Within DFT (PBEsol), Ru2CuAl3 (Cmmm, No. 65) (remark: without LO-TO splitting) is found to have a highest zone-center phonon of 391 cm-1.
PdPtSn2S8 (P-1, No. 2) was studied in r2SCAN+D3(BJ), where its longest distance from S to its first shell of neighbours equals 2.559 Å.
W4Rh (I4/m, No. 87) was studied in rev-vdW-DF2, where its formation energy equals 0.1 eV/atom.
ScZrGa (P4/nmm) was studied in DFT (PBEsol), where its computed band gap equals 0.0 eV.